Task: estimate the DFT-HSE06 result for Ni substituting for Au (14-fold site) in Au8Cu4Bi in C2/m (1 in 16).
Answer: substitutional energy 0.58 eV

Q: What does MS-PBEl give for a bromine substitutional on selenium (next to 2 Bi and 1 Sb) in BiSbSe2Te in P-1, no. 2 (1/12 substitution) (remark: doubtful: it includes the strain energy of another functional's geometry)?
A: The substitutional energy is 0.13 eV.

Task: estimate the DFT-PBEsol result for As substituting for Ge (5-fold site) in ThIr2Ge2 in Cmme (1 in 12).
Answer: substitutional energy 0.02 eV

Task: estimate the DFT-r2SCAN result for a zinc substitutional on gallium in Au9BiGa2 in P6/mmm, no. 191 (1/6 substitution).
Answer: substitutional energy -0.13 eV

Task: estimate the DFT-HSE06 result for a bismuth substitutional on antimony (next to 2 Y and 4 Zr) in Sb3Y2Zr in I4/mmm, no. 139 (1/15 substitution).
Answer: substitutional energy 0.48 eV

Q: What does r²SCAN+rVV10 give for a silicon substitutional on gallium (site 2 of 4) in AsGa4In2P5 in P3m1, no. 156 (1/16 substitution) (remark: doubtful)?
A: The substitutional energy is 1.62 eV.

Task: estimate the TM result for a tin substitutional on tantalum (site 2 of 3) in MoTa6 in I4/mmm, no. 139 (1/30 substitution) (remark: doubtful: it includes the strain energy of another functional's geometry).
Answer: substitutional energy -0.44 eV

Q: What does DFT-PBEsol give for a molybdenum substitutional on aluminum in D03-ordered AlFe3 (1/8 substitution) (remark: doubtful)?
A: The substitutional energy is 0.74 eV.

Task: estimate the DFT-PBEsol result for a tungsten substitutional on hafnium (3-fold site) in Hf3N4Sc2 in P-3m1, no. 164 (1/12 substitution).
Answer: substitutional energy 1.25 eV

Task: estimate the MS-PBEl result for a tin substitutional on gallium in Co2GaZr5 in I4/mcm, no. 140 (1/4 substitution).
Answer: substitutional energy -0.13 eV

Q: What does DFT (LDA) give for a carbon substitutional on nitrogen (next to 3 Cr and 3 Nb) in Cr2MoN4Nb in P3m1, no. 156 (1/16 substitution) (remark: doubtful: it includes the strain energy of another functional's geometry)?
A: The substitutional energy is 1.79 eV.

Q: What does DFT-HSE06 give for a tin substitutional on silicon in high-temperature BaO3Si (1/8 substitution)?
A: The substitutional energy is 5.40 eV.